Task: estimate the r2SCAN+U result for LaNiO4 (P-1, #2).
Answer: formation energy from the elements -1.93 eV/atom

Q: What does DFT-PBEsol give for Zr4C2PCl2 (P6_3/mmc, #194)?
A: The formation energy from the elements is -1.42 eV/atom.

Q: What does r2SCAN+rVV10 give for AuAgSe4 (P2_1/m, #11)?
A: The formation energy from the elements is -0.09 eV/atom.

Task: estimate the DFT-r2SCAN result for BiNiLi (P-62m, #189).
Answer: formation energy from the elements -0.17 eV/atom